formula	symmetry	case	method	remark	result
MnV3Zn2O8	R-3m	-	hybrid DFT (HSE06)	-	largest atomic spin magnetic moment 4.023 μ_B
H4FeO2Br2	C2/m	↑↑ spin arrangement	DFT-LDA	-	volume per atom 12.1 Å³ per atom
Fe2PdMn6	C2/m	-	DFT (PBEsol)	not the ground state; doubtful	formation energy per atom 0.05 eV/atom
Ti4CrMoNi2	P4/mmm	-	DFT (PBEsol)	-	volume per atom 13.7 Å³ per atom
Cd4PbS3Se2	I4mm	-	DFT (r2SCAN)	-	volume per atom 22.9 Å³ per atom
half-Heusler TiPtSn	F-43m	-	MACE-MPA-0 (machine-learned potential)	-	polycrystalline P-wave velocity 4.440 km s⁻¹; polycrystalline transverse sound velocity 2.204 km s⁻¹; Debye temperature from elastic wave velocities 270.7 K
ZnMn8Ta3	P3m1	-	GAM	-	mean density of states in a window of roughly ±0.4 eV centred on EF 1.061 states/eV per atom; DOS spin polarization near EF 20.81 %; largest atomic spin magnetic moment 1.854 μ_B
SiO2	P21/c	-2.25% (100) biaxial strain	DFT (r2SCAN)	-	directionally averaged hole effective mass (harmonic mean) 2.617 m_0; energy difference ΔE with respect to the unstrained lattice 1.906 meV/atom; mean in-plane stress σ∥ (positive = tensile) -0.928 GPa
GeS	F-43m	-	r²SCAN+rVV10	-	relative energy (rocksalt phase = 0) 362.0 meV/atom
Co2MgO3	C2/m	-	PET-OMat-S (machine-learned potential)	-	bulk elastic modulus 151 GPa
NiSiP2	P-4m2	-	DFT (PBEsol)	-	bulk elastic modulus 118 GPa
SnRh6Mo	P4/mmm	+2% (001) biaxial strain	DFT (PBEsol)	-	mean density of states in a window of roughly ±0.2 eV centred on EF 0.687 states/eV per atom; energy difference ΔE with respect to the unstrained lattice 13.78 meV/atom; mean in-plane stress σ∥ (positive = tensile) 7.347 GPa
Ni5Ru4	I4/mmm	-	WC	-	mean density of states in a window of roughly ±0.2 eV centred on EF 1.520 states/eV per atom
CrMg3O6	R3	-	DFT (r2SCAN)	doubtful: two programs disagree under PBEsol	reflectivity at 589 nm 42.84 %; absorption index k at 589 nm 2.220; absorption index k at 193 nm 0.691
Sc2BaTe4O12	P-1	under uniaxial strain of -2.4% in the [100] direction	sX-LDA	-	threshold energy for strong absorption (10 per micrometer) 4.819 eV; reflectivity at 589 nm 10.73 %; refractive index at 589 nm 1.974; absorption index k at 589 nm 0.000; refractive index at 193 nm 2.351; absorption index k at 193 nm 0.881
Sc4AgZn2In	R-3m	-	DFT (r2SCAN)	-	volume per atom 20.0 Å³ per atom